DFT results

La1 Li1 Sb2 in P4/nmm / PBEsol / lattice constant a 4.341 Å / lattice constant c 10.87 Å / density 6.314 g/cm³ / mean distance to the nearest neighbour 2.976 Å / shortest distance from La to its first shell of neighbours 3.262 Å / longest distance from La to its first shell of neighbours 3.582 Å